Calculated properties

Task: estimate the r2SCAN result for TlIrCl6 (F-43m).
Answer: B_0 14 GPa

Task: estimate the r2SCAN result for K2AuO (Pnnm).
Answer: theoretical density 5.10 g/cm^3, energy above the convex hull of competing phases 34 meV atom⁻¹ and energy of cohesion 2.91 eV/atom

Q: What does r2SCAN give for NiTeSe (P213)?
A: The net magnetic moment μ is 0.0 μB per atom.

Q: What does r2SCAN give for CaRuB2 (Pnma)?
A: The volume per atom is 12 Å3/atom.

Q: What does r²SCAN+rVV10 give for KNiVF5 (C2/m)?
A: The volume per atom is 13 Å3/atom.

Q: What does PBEsol give for YNi4B (P6/mmm)?
A: The theoretical density is 7.73 g/cm^3 and the total density of states (TDOS) at E_F is 0.39 per eV per atom.

Task: estimate the vdW-DF3-opt2 result for TlOBr (Pmmn).
Answer: ΔH_f -0.6 eV/atom

Q: What does HSE06 give for LuO (Fm-3m)?
A: The volume per atom is 13 Å3/atom.

Q: What does r2SCAN give for Co9P (C2/m)?
A: The net magnetic moment μ is 1.5 μB per atom.

In the lab, FeNb2O6 (Pbcn) shows an ordered moment of 3.87 μB (for Fe, 4.2 K).
Q: What does r2SCAN give for FeNb2O6 (ferrous niobate) (P42/mnm)?
A: The max. atomic moment is 3.48 μB, the saturation magnetic polarisation J_s is 0.00 T and the energy of the lowest non-ferromagnetic order relative to the ferromagnetic state is -2 meV per magnetic atom.

Task: estimate the r²SCAN+rVV10 result for NaTc2Te2I (Imm2).
Answer: computed E_g^dir 0.96 eV

Q: What does r2SCAN give for Sc2NiPtP2 (P21/m)?
A: The theoretical density is 7.58 g/cm^3, the energy above the convex hull of competing phases is -5 meV atom⁻¹, the energy of cohesion is 5.52 eV/atom and the total density of states (TDOS) at E_F is 0.051 per eV per atom.

Q: What does r²SCAN+rVV10 give for La3SnSe3 (R3c)?
A: The volume per atom is 28 Å3/atom.

Q: What does r2SCAN give for Mo3Se2I2 (P1) (no spin)?
A: The computed E_g^dir is 1.39 eV.

Experimentally, KReO4 (I41/a) has a formation enthalpy of -1104 kJ/mol (298 K).
Q: What does r²SCAN+rVV10 give for KReO4 (potassium tetraoxorhenate(VII)) (Cmcm)?
A: The ΔH_f is -2.0 eV/atom.

Q: What does r2SCAN give for Rb2SrHfO4 (P2/c)?
A: The ΔH_f is -2.7 eV/atom.